Task: estimate the PBEsol on HSE06 geometries result for Hf on Al's site next to Mg on Al's site in wurtzite AlN in P63mc (charge -1, spin 1/2, about Cs symmetry, nucleus: N with 3 Al at 1.87 to 1.89 Å and 1 Hf at 2.12 Å, 2.12 Å from the atom with the most spin) (remark: rough, as it's sensitive to the k-mesh).
Answer: isotropic ¹⁴N hyperfine coupling a 8.84 MHz and axial ¹⁴N hyperfine coupling b (A∥ = a + 2b) 1.05 MHz